Calculated properties

With transition-state theory on rev-vdW-DF2//r2SCAN+rVV10, we obtain for the reaction C2H5O* + H2O → EtOH + OH* at a full inhibitor layer of ethanol (bound by EtOH → C2H5O* + ½ H2; 4.2 per nm²) on bare Pt(111) (1.67 nm² cell, gas at 10 Pa) (remark: r2SCAN+rVV10 missed its lab check on layers' densities and losses; other bonds change too; the loss may only thin the layer) a log10 of the net rate per site in s⁻¹ at 150 °C, ignoring competing reactions of -6.9, a log10 of the net rate per site in s⁻¹ at 250 °C, ignoring competing reactions of -5.3, a log10 of the net rate per site in s⁻¹ at 350 °C, ignoring competing reactions of -4.2 and a log10 of the net rate per site in s⁻¹ at 450 °C, ignoring competing reactions of -3.3.
Calculations on the reaction [C6H5O]* + Ru(EtCp)2 → EtCp* + [C6H5O]Ru(EtCp) (Ru(EtCp)2 = bis(ethylcyclopentadienyl)ruthenium) at a full inhibitor layer of phenol (bound by phenol + OH* → C6H5O* + H2O; 4.1 per nm²), less one molecule per cell, on amorphous SiO2 film surface with an areal OH density of 4.1/nm² (1.45 nm² supercell) with rev-vdW-DF2//r2SCAN+rVV10 (remark: not checked against measurements; from a constrained structure, not a true saddle; one patch of a glass that a learned potential made; the slab has a lower form) yield a ΔETS (vs. separated reactants) of 3.80 eV and an activation energy Ea referenced to the adsorbed state of 4.57 eV.
With transition-state theory on rev-vdW-DF2//r2SCAN+rVV10 (no better than guessing on published processes), we obtain for the initial uptake of bis(acetylacetonato)dicarbonylruthenium with no inhibitor on bare platinum(111) versus amorphous SiO2, OH coverage 4.1 nm⁻² (p_precursor = 10 Pa) (remark: this method missed its lab check on sticking probabilities; first steps on ideal surfaces, not a film's selectivity; one patch of a glass that a learned potential made; the slab has a lower form; this approach missed its lab check on selectivity; uptake on Pt(111) may be too high; uptake on SiO2 is rough) a log10(R_Pt(111)/R_SiO2) for uptake at 250 °C of 11.5 and a log10(R_Pt(111)/R_SiO2) for uptake at 350 °C of 10.0.
Calculations on the reaction HfCl4 → HfCl4* (between the inhibitors) at a full inhibitor layer of (dimethylamino)trimethylsilane (bound by SiMe3(NMe2) → SiC5H14N* + ½ H2; 2.0 per nm²) on bare Rh(111) surface (0.99 nm² supercell) with rev-vdW-DF2//r2SCAN+rVV10 (remark: not checked against measurements; its electronic state is in doubt; r2SCAN+rVV10's magnetism here may be an artefact; the inhibitors move aside, over an unknown barrier; the top may be a constrained point on the way into the layer) yield a ΔETS (vs. separated reactants) of 0.09 eV and an activation energy Ea referenced to the adsorbed state of 0.71 eV.
With optB88-vdW//r2SCAN+rVV10, we obtain for bis(ethylcyclopentadienyl)ruthenium adsorbed on a full inhibitor layer of chlorotrimethylsilane (bound by SiMe3Cl → SiC3H8Cl* + ½ H2; 2.5 per nm²) on bare Ru(0001) surface (1.57 nm² supercell) (remark: not checked against measurements) an energy of molecular adsorption, with negative values meaning bound of -0.80 eV.
Calculations on the reaction C2H5O* → C2H4O + H* at a full inhibitor layer of ethanol (bound by EtOH → C2H5O* + ½ H2; 6.7 per nm²) on pristine (100) surface of TiN (1.78 nm² supercell) with transition-state theory on optB88-vdW//r2SCAN+rVV10 (remark: r2SCAN+rVV10 missed its lab check on layers' densities and losses; a structure isn't fully relaxed; an approximate top, which may be no true saddle; the reference surface relaxed to a lower form; the saddle may be that of another motion; with estimated vibrations) yield a log10 of the forward rate constant in s⁻¹ at 250 °C of -12.7.
With r2SCAN+rVV10, we obtain for tetraisopropoxohafnium adsorbed on Si(100)-(2×1), with one H on each dimer atom (2.36 nm² cell) (remark: not checked against measurements) an energy of molecular adsorption, with negative values meaning bound of -0.75 eV.
With r2SCAN+rVV10, we obtain for the reaction Mo(NtBu)2(NMe2)* + H2 → MoH(NtBu)2* + HNMe2 on wurtzite CoO(0001) with 5.7 bridging OH per nm² (a model of cobalt's native oxide), carrying the product of O-H* + Mo(NtBu)2(NMe2)2 → O-Mo(NtBu)2(NMe2)* + HNMe2 (1.40 nm² supercell) (remark: not checked against measurements; the reference surface relaxed to a lower form) an activation energy Ea referenced to the adsorbed state of 1.14 eV, a ΔETS (vs. separated reactants) of 1.07 eV, a reaction energy from the separated reactants to the adsorbed products of -0.31 eV, a net reaction energy with reactants and products at infinite separation of 0.96 eV and an E_des of the gaseous product of 1.27 eV.